First-principles data

With PET-OMAD-S (machine-learned potential), we obtain for Ba3SrAg4Te6 in Cm (remark: without LO-TO splitting) a top optical phonon of 141 cm⁻¹. Calculations on Mg₄AuCu₃ in P4/mmm with PET-MAD-S 1.6 (machine-learned potential) (remark: without LO-TO splitting) yield a top optical phonon of 291 cm⁻¹. With GGA-PBEsol, we obtain for HfRuRh₂B in P4/mmm (remark: without LO-TO splitting) a top optical phonon of 628 cm⁻¹. With r²SCAN, we obtain for ordered Ba₀.₂₅Sr₀.₇₅S in P4/mmm (remark: without LO-TO splitting) a top optical phonon of 256 cm⁻¹.